First-principles data

## V4AlSnC2 in P-6m2
r2SCAN meta-GGA results
NN V–C separation: 2.03 Å
NN V–Al separation: 2.74 Å
NN V–Sn separation: 2.83 Å

## La₅AgSi₂ in I4/mcm
r2SCAN meta-GGA results
shortest Si–Si bond length: 2.49 Å
NN La–Si separation: 3.16 Å
NN La–Ag separation: 3.37 Å

## V₃Cr₂Pd in P4/mmm
r2SCAN meta-GGA results
NN V–Cr separation: 2.52 Å
NN V–Pd separation: 2.69 Å

## LaMg₁₀Pd₂ in Fmmm
r2SCAN meta-GGA results
NN Mg–Pd separation: 2.77 Å
shortest Mg–Mg bond length: 2.84 Å
NN La–Mg separation: 3.43 Å

## Na₃Tl₃RuO₈ in C2/m
r2SCAN meta-GGA results
NN Ru–O separation: 1.97 Å
NN Tl–O separation: 2.18 Å
NN Na–O separation: 2.40 Å

## Ce₂MnScS₆ in R3
r2SCAN meta-GGA results
NN Mn–S separation: 2.53 Å
NN Sc–S separation: 2.54 Å
NN Ce–S separation: 2.77 Å

## KNaThBr₆ in P3̄1c
r²SCAN+rVV10 results
NN Th–Br separation: 2.85 Å
NN Na–Br separation: 2.93 Å
NN K–Br separation: 3.23 Å

## MgIr₆P₄ in P6̄m2
r2SCAN meta-GGA results
NN Ir–P separation: 2.28 Å
NN Mg–P separation: 2.90 Å

## CaMnSe₂ in P3̄m1
r2SCAN meta-GGA results
NN Mn–Se separation: 2.76 Å
NN Ca–Se separation: 2.94 Å

## ZrIrSn in P6̄2m
r2SCAN meta-GGA results
NN Ir–Sn separation: 2.70 Å
NN Zr–Ir separation: 2.89 Å

## C15H12ClN5O in P21
r²SCAN+rVV10 results
NN H–N separation: 1.03 Å
NN C–H separation: 1.08 Å
NN C–O separation: 1.23 Å
NN C–N separation: 1.28 Å
shortest N–N bond length: 1.30 Å
shortest C–C bond length: 1.38 Å

## RbTa3O6(SeO3)2 in P-3m1
r2SCAN meta-GGA results
NN Se–O separation: 1.72 Å
NN Ta–O separation: 1.88 Å
NN Rb–O separation: 3.25 Å

## K₂TlSeS in P2₁/m
r²SCAN+rVV10 results
NN Tl–S separation: 2.57 Å
NN Tl–Se separation: 2.81 Å
NN K–S separation: 3.13 Å

## YMgRu in P2₁/c
r2SCAN meta-GGA results
shortest Ru–Ru bond length: 2.39 Å
NN Mg–Ru separation: 2.73 Å
NN Y–Ru separation: 2.95 Å

## In₆Sn₂Bi in C2/c
r2SCAN meta-GGA results
shortest In–In bond length: 2.98 Å
NN In–Sn separation: 3.04 Å
NN In–Bi separation: 3.15 Å

## LaMg₄Ga₂ in Cmmm
r2SCAN meta-GGA results
shortest Ga–Ga bond length: 2.47 Å
NN Mg–Ga separation: 2.76 Å
NN La–Ga separation: 3.38 Å

## SrY₂F₈ in P4/mmm
r2SCAN meta-GGA results
NN Y–F separation: 2.28 Å
NN Sr–F separation: 2.50 Å

## ZrNbRu₂ in P4/mmm
r2SCAN meta-GGA results
NN Nb–Ru separation: 2.75 Å
NN Zr–Ru separation: 2.81 Å

## CaS₂O₃·6H₂O in P1̄
r²SCAN+rVV10 results
NN H–O separation: 0.97 Å
NN S–O separation: 1.47 Å
shortest S–S bond length: 2.02 Å
NN Ca–O separation: 2.36 Å

## TlSi₃BO₈ in P1̄
r2SCAN meta-GGA results
NN B–O separation: 1.46 Å
NN Si–O separation: 1.59 Å
NN Tl–O separation: 2.86 Å

## CsK₂LaBr₆ in R3
r²SCAN+rVV10 results
NN La–Br separation: 2.95 Å
NN K–Br separation: 3.18 Å
NN Cs–Br separation: 3.49 Å

## Zr₄CTe₅ in C2/m
r²SCAN+rVV10 results
NN Zr–C separation: 2.32 Å
NN Zr–Te separation: 2.85 Å

## LaSeF in Pnma
r²SCAN+rVV10 results
NN La–F separation: 2.44 Å
NN La–Se separation: 2.98 Å

## Li₂AgYBr₆ in C2
r²SCAN+rVV10 results
NN Li–Br separation: 2.72 Å
NN Y–Br separation: 2.79 Å
NN Ag–Br separation: 2.82 Å

## Sr2LaIrO6 in C2/m
r2SCAN meta-GGA results
NN Ir–O separation: 1.93 Å
NN La–O separation: 2.34 Å
NN Sr–O separation: 2.55 Å

## A15 Ti3Hg in Pm-3n
r2SCAN meta-GGA results
shortest Ti–Ti bond length: 2.59 Å
NN Ti–Hg separation: 2.89 Å

## CaNi₃Ge₂ in P6/mmm
r2SCAN meta-GGA results
NN Ni–Ge separation: 2.39 Å
NN Ca–Ge separation: 3.06 Å

## La₂Ti₃O₉ in P2₁
r2SCAN meta-GGA results
NN Ti–O separation: 1.75 Å
NN La–O separation: 2.34 Å

## YZn2Al2 in I4/mmm
r2SCAN meta-GGA results
shortest Zn–Zn bond length: 2.37 Å
NN Zn–Al separation: 2.56 Å
NN Y–Zn separation: 3.11 Å

## Y₃RhZn in Fmmm
r2SCAN meta-GGA results
shortest Zn–Zn bond length: 2.42 Å
NN Y–Rh separation: 2.93 Å

## Ti₅WPd₄ in P4/mmm
r2SCAN meta-GGA results
NN Ti–W separation: 2.68 Å
NN Ti–Pd separation: 2.72 Å

## ZrFeCoSn in F-43m
r2SCAN meta-GGA results
NN Fe–Sn separation: 2.73 Å
NN Zr–Co separation: 2.73 Å